First-principles data

DFT-r2SCAN run on KNO3 [P63mc] finished: formation energy = -1.1 eV/atom; vs measured: KNO3 (niter, Pnma): formation enthalpy -117.76 kcal/mol (298 K)